Calculated properties

m-phase ZrO2 with P21/c symmetry, εxx = εyy = +2% referred to the polar phase's (001) plane, this phase's own lowest-energy orientation by DFT (LDA) (remark: not checked against measurements) => calculated bandgap energy 3.6 eV